Within r2SCAN, the lutetium iridium silicide LuIrSi₃ (I4mm) is found to have a magnetic moment of 0.00 Bohr magnetons per atom.
the platinum sulfide PtS₂ (Fd-3m) was studied in G0W0@r2SCAN, with spin-orbit coupling where it matters, at 300 K, where its m*_DOS (electrons, G0W0) equals 2.35 m_0.